S migration along Si³⁺–O–Si⁴⁺ in model C of the Si(110)/SiO₂ interface (across site 12, Si–O–Si bond angle 136°) was studied in PET-MAD (a learned potential), where its activation barrier E_a for the diffusion jump equals 0.8 eV.